Calculations on TlAgNpCl6 [P-31c, no. 163] with r2SCAN+rVV10 shifted to the HSE06 gap yield a refractive index extrapolated to infinite wavelength of 1.87, an ε_inf of 3.50, an optical constant n at 589 nm of 1.94, a long-wavelength refractive-index anisotropy of 0.006, a 589 nm birefringence of 0.015 and an E_onset (direct absorption, α = 1/μm) of 2.65 eV.

With r2SCAN+rVV10 shifted to the HSE06 gap, we obtain for Tl2SnCl2F4 [C2/m, no. 12] a refractive index extrapolated to infinite wavelength of 1.84, an ε_inf of 3.39, an optical constant n at 589 nm of 1.88, a long-wavelength refractive-index anisotropy of 0.052, a 589 nm birefringence of 0.056 and an Abbe value of 30.

With r2SCAN+rVV10 shifted to the HSE06 gap, we obtain for C13H11BrO2S [P-1, no. 2] a refractive index extrapolated to infinite wavelength of 1.83, an ε_inf of 3.36, an optical constant n at 589 nm of 1.89, a long-wavelength refractive-index anisotropy of 0.135, a 589 nm birefringence of 0.150 and an Abbe value of 21.

Calculations on Na4Ga3Ge3O12(BH4) [P-43n] with r2SCAN shifted to the HSE06 gap yield a refractive index extrapolated to infinite wavelength of 1.57, an ε_inf of 2.47, an optical constant n at 589 nm of 1.59, an Abbe value of 48, an E_onset (direct absorption, α = 1/μm) of 5.88 eV and a theoretical offset of the absorption onset above the band gap of 0.31 eV.

Calculations on Sr2RhTaO6 [I4/m, no. 87] with r2SCAN shifted to the HSE06 gap yield a refractive index extrapolated to infinite wavelength of 2.21, an ε_inf of 4.86, an optical constant n at 589 nm of 2.27, a long-wavelength refractive-index anisotropy of 0.002, a 589 nm birefringence of 0.008 and an Abbe value of 24.

Calculations on InGa2I3 [I4/mmm, no. 139] with r2SCAN+rVV10 shifted to the HSE06 gap yield a refractive index extrapolated to infinite wavelength of 2.82, an ε_inf of 7.97, an optical constant n at 589 nm of 3.33, a long-wavelength refractive-index anisotropy of 0.010, a 589 nm birefringence of 0.031 and an E_onset (direct absorption, α = 1/μm) of 1.59 eV.

Calculations on Rb5LaO4 [Pmmn, no. 59] with r2SCAN+rVV10 shifted to the HSE06 gap yield a refractive index extrapolated to infinite wavelength of 1.72, an ε_inf of 2.95, an optical constant n at 589 nm of 1.76, a long-wavelength refractive-index anisotropy of 0.021, a 589 nm birefringence of 0.024 and an Abbe value of 23.

Calculations on HoTm5N6 [C2/m, no. 12] with r2SCAN shifted to the HSE06 gap yield a refractive index extrapolated to infinite wavelength of 2.93, an ε_inf of 8.56, an optical constant n at 589 nm of 3.05, a long-wavelength refractive-index anisotropy of 0.000, a 589 nm birefringence of 0.007 and an E_onset (direct absorption, α = 1/μm) of 1.53 eV.

Calculations on lithium rubidium molybdate (RbLiMoO4) [Cc, no. 9] with r2SCAN shifted to the HSE06 gap yield a refractive index extrapolated to infinite wavelength of 1.71, an ε_inf of 2.94, an optical constant n at 589 nm of 1.74, a long-wavelength refractive-index anisotropy of 0.003, a 589 nm birefringence of 0.003 and an Abbe value of 34.

With r2SCAN shifted to the HSE06 gap, we obtain for CsTlGeF6 [P312, no. 149] a refractive index extrapolated to infinite wavelength of 1.49, an ε_inf of 2.23, an optical constant n at 589 nm of 1.51, a long-wavelength refractive-index anisotropy of 0.014, a 589 nm birefringence of 0.013 and an Abbe value of 46.

With r2SCAN shifted to the HSE06 gap, we obtain for Ba2B2O5 [Immm] a refractive index extrapolated to infinite wavelength of 1.62, an ε_inf of 2.63, an optical constant n at 589 nm of 1.64, a long-wavelength refractive-index anisotropy of 0.070, a 589 nm birefringence of 0.076 and an Abbe value of 52.

With r2SCAN shifted to the HSE06 gap, we obtain for Pb4CmF11 [R3m] a refractive index extrapolated to infinite wavelength of 1.79, an ε_inf of 3.20, an optical constant n at 589 nm of 1.82, a long-wavelength refractive-index anisotropy of 0.002, a 589 nm birefringence of 0.002 and an Abbe value of 41.

Calculations on vanadium(IV) fluoride (VF4) [Pmna, no. 53] with r2SCAN+U+rVV10 shifted to the HSE06 gap yield a refractive index extrapolated to infinite wavelength of 1.68, an ε_inf of 2.83, an optical constant n at 589 nm of 1.71, a long-wavelength refractive-index anisotropy of 0.179, a 589 nm birefringence of 0.192 and an Abbe value of 33.

With r2SCAN+rVV10 shifted to the HSE06 gap, we obtain for CsHI [Immm] a refractive index extrapolated to infinite wavelength of 1.66, an ε_inf of 2.75, an optical constant n at 589 nm of 1.69, a long-wavelength refractive-index anisotropy of 0.031, a 589 nm birefringence of 0.032 and an Abbe value of 27.

Calculations on Na5LiO2Se [P4/mmm, no. 123] with r2SCAN shifted to the HSE06 gap yield a refractive index extrapolated to infinite wavelength of 1.77, an ε_inf of 3.12, an optical constant n at 589 nm of 1.89, a long-wavelength refractive-index anisotropy of 0.009, a 589 nm birefringence of 0.039 and an E_onset (direct absorption, α = 1/μm) of 2.37 eV.

Calculations on BaCrSeO6 [C2, no. 5] with r2SCAN shifted to the HSE06 gap yield a refractive index extrapolated to infinite wavelength of 1.97, an ε_inf of 3.90, an optical constant n at 589 nm of 2.03, a long-wavelength refractive-index anisotropy of 0.165, a 589 nm birefringence of 0.202 and an Abbe value of 18.

Calculations on CsLuZnS3 [Cmcm, no. 63] with r2SCAN+rVV10 shifted to the HSE06 gap yield a refractive index extrapolated to infinite wavelength of 2.17, an ε_inf of 4.73, an optical constant n at 589 nm of 2.26, a long-wavelength refractive-index anisotropy of 0.096, a 589 nm birefringence of 0.114 and an Abbe value of 20.

Calculations on Rb4AuHCl2 [P2/m, no. 10] with r2SCAN+rVV10 shifted to the HSE06 gap yield a refractive index extrapolated to infinite wavelength of 1.71, an ε_inf of 2.92, an optical constant n at 589 nm of 1.77, a long-wavelength refractive-index anisotropy of 0.020, a 589 nm birefringence of 0.032 and an Abbe value of 16.

Calculations on Rb2CaBe2S4 [C2/m, no. 12] with r2SCAN shifted to the HSE06 gap yield a refractive index extrapolated to infinite wavelength of 2.01, an ε_inf of 4.02, an optical constant n at 589 nm of 2.06, a long-wavelength refractive-index anisotropy of 0.033, a 589 nm birefringence of 0.037 and an Abbe value of 25.

With r2SCAN shifted to the HSE06 gap, we obtain for potassium hafnium fluoride (K2HfF6) [C2/c, no. 15] a refractive index extrapolated to infinite wavelength of 1.49, an ε_inf of 2.22, an optical constant n at 589 nm of 1.50, a long-wavelength refractive-index anisotropy of 0.025, a 589 nm birefringence of 0.026 and an Abbe value of 100. When K2HfF6 (C2/c) is measured, the refractive index is 1.449 (monoclinic, single crystal, least principal value).

Calculations on C11H12N4O7S [P1, no. 1] with r2SCAN+rVV10 shifted to the HSE06 gap yield a refractive index extrapolated to infinite wavelength of 1.87, an ε_inf of 3.49, an optical constant n at 589 nm of 2.03, a long-wavelength refractive-index anisotropy of 0.589, a 589 nm birefringence of 0.836 and an E_onset (direct absorption, α = 1/μm) of 2.65 eV.

Calculations on Rb3YBi2S6 [C2/m, no. 12] with r2SCAN shifted to the HSE06 gap + SOC yield a refractive index extrapolated to infinite wavelength of 2.59, an ε_inf of 6.71, an optical constant n at 589 nm of 2.96, a long-wavelength refractive-index anisotropy of 0.248, a 589 nm birefringence of 0.420 and an E_onset (direct absorption, α = 1/μm) of 2.44 eV.

With r2SCAN shifted to the HSE06 gap, we obtain for GdSiO3(OH) [P2_1/c, no. 14] a refractive index extrapolated to infinite wavelength of 1.71, an ε_inf of 2.93, an optical constant n at 589 nm of 1.73, a long-wavelength refractive-index anisotropy of 0.049, a 589 nm birefringence of 0.050 and an Abbe value of 71.

With r2SCAN shifted to the HSE06 gap, we obtain for BaBePH [P3m1, no. 156] a refractive index extrapolated to infinite wavelength of 2.77, an ε_inf of 7.68, an optical constant n at 589 nm of 3.10, a long-wavelength refractive-index anisotropy of 0.094, a 589 nm birefringence of 0.065 and an E_onset (direct absorption, α = 1/μm) of 2.77 eV.